Computed values

* Ru3CoNi2Al6 (No. 38), neutral Al vacancy (VAl) (next to 6 Al, 2 Co, 4 Ni and 2 Ru), 24 atoms per supercell, pure elements as reference: PET-OMat-S (machine-learned potential) E_f 3.49 eV
* Sc4Sb3AsO12 (No. 160): MS2 (remark: doubtful: it includes the strain energy of another functional's geometry) ΔHf -2.53 eV atom⁻¹
* (100) MgCd2SSe2 surface (No. 36), 18.9 Å thick layer: BEEF-vdW (remark: doubtful: it includes the strain energy of another functional's geometry) specific surface energy 0.33 J/m^2
* InGa3Al2P6 (C222): BLYP theoretical largest energy gap near the Fermi level 1.702 eV, theoretical energy gap between occupied and unoccupied states 1.702 eV
* PdCuAsO (No. 129): DFT (PBEsol) bulk modulus B 96 GPa
* (11-20) KInSbH surface (No. 160), 9.1 Å thick layer: DFT (r2SCAN) specific surface energy 0.40 J/m^2
* (010) La2OS2 surface (No. 36), 22.9 Å thick layer: hybrid DFT (HSE06) specific surface energy 0.83 J/m^2
* RbAgO2 (No. 15): DFT (PBEsol) theoretical largest energy gap near the Fermi level 1.300 eV, theoretical energy gap between occupied and unoccupied states 1.300 eV
* Be17Zr2 (R-3m): hybrid DFT (HSE06) average DOS within approximately ±0.4 eV of the Fermi level 0.137 states/eV per atom
* (110) ZrCoNiZn surface (No. 216), 8.5 Å thick layer: DFT (r2SCAN) average nearest-neighbour interatomic distance 2.506 angstrom, vertical distance between the film's topmost and bottommost nuclei 6.553 angstrom, minimum distance between any two atoms 2.444 angstrom
* (001) IrGe4 surface (No. 68), 11.4 Å thick layer: DFT (PBEsol) work function φ 4.48 eV
* (110) FeZn surface (No. 123), 10.7 Å thick layer: DFT (r2SCAN) (remark: doubtful: it includes the strain energy of another functional's geometry) specific surface energy 1.83 J/m^2
* ordered Sb2Se1.5Te1.5 (No. 8), P at the Te position (PTe) (site 2 of 3), 1 of 9 replaced: rVV10 unit-cell parameter a 7.337 angstrom, b 4.214 angstrom, c-axis length 19.84 angstrom, mean distance between the dopant and its 3 nearest neighbours 2.666 angstrom, change in cell volume per atom -1.820 %
* ZnSnP2 (No. 43): DFT (r2SCAN) CBM effective mass 0.10 m0
* Cu3AsS4 (P-43m), Si substituting for S, 1 in 16: DFT (r2SCAN) substitutional energy 1.83 eV
* Ti2CrCN2 (No. 71): MS-B86bl average DOS within approximately ±0.2 eV of the Fermi level 0.216 states/eV per atom, electron spin polarization in an energy window around EF -37.65 %, largest atomic spin magnetic moment 2.409 μB